Sc$_2$Pd$_3$Sn$_2$ in R3m / r²SCAN+SOC / electronic density of states near the Fermi level (within about 0.4 eV) 0.566 states/eV per atom
ZrNbSnS$_6$ in P3m1, point defect As$_\text{S}$ (site 5 of 6), 1/24 substitution / r²SCAN+D3(BJ) / energy of substitution 2.15 eV
InGa$_2$Al$_2$P$_5$(010) slab in Cm, 3.9 Å thin film / HSE / calculated minimum direct band gap 2.907 eV
Cr$_2$TiNbN$_4$ in P1, point defect S$_\text{N}$ (site 5 of 8), 1/16 substitution / GGA-PBEsol / energy of substitution 1.84 eV
Ni$_7$As$_2$Te in I4/mmm, point defect Zn$_\text{Ni}$ (12-fold site), with 7.14% zinc / GGA-PBEsol / electronic density of states near the Fermi level (within about 0.4 eV) 0.730 states/eV per atom
PdAl$_2$ in Pnma, point defect Ga$_\text{Al}$ (10-fold site), 1/16 substitution / r²SCAN / energy of substitution 0.30 eV
Ta$_3$W in R$\bar{3}$m / HSE / electronic density of states near the Fermi level (within about 0.4 eV) 0.843 states/eV per atom
CaMgAl in C2/m, neutral Al vacancy, 36-atom cell, from the pure elements / OFR2 (remark: doubtful: it includes the strain energy of another functional's geometry) / defect formation enthalpy ΔH$_f$ 1.15 eV
IrBiP(001) slab in P2$_1$/c, 8.8 Å thin film / PET-MAD-S 1.6 (machine-learned potential) / surface formation energy 1.13 J m⁻²
Ca3Cu7MgZn in R3m / HSE / calculated band gap 0.00 eV
Ga$_5$AlSb$_6$ in Pmm2, point defect v$_\text{Sb}^{0}$ (site 1 of 4), relative to the pure elements, supercell of 24 atoms / GGA-PBEsol (remark: doubtful) / defect formation enthalpy ΔH$_f$ 2.78 eV
In$_2$Al$_3$P$_2$As$_3$ in C2, point defect As$_\text{Al}^{0}$ (site 2 of 2), 30-atom host supercell / HSE / avg. 1NN radial relaxation around the defect (+ outward, − inward) 0.132 Å / maximum host-atom displacement 0.220 Å
Ca2CdI6 in C2/m, sheet, 2 layers / rVV10 / E$_{vac}$ − E$_{VBM}$ 6.63 eV
Pb2SnS2Se in P-3m1, Sb substituting for Se, 1 in 4 / r²SCAN (remark: doubtful) / energy of substitution 1.88 eV
YMn₂Si₂ in I4/mmm, Fe at the Mn position (Fe(Mn)), 1 out of 10 / GGA-PBEsol / unit-cell edge length a 3.837 Å / cell parameter along the c axis 10.23 Å / average distance from the dopant site to its 4 nearest neighbors 2.321 Å / per-atom volume change ΔV/V$_0$ -0.356 %
Sr$_3$CuPtO$_6$ in C2/c / vdW-DF2 (remark: not the ground state) / maximum local spin moment 0.541 μ_B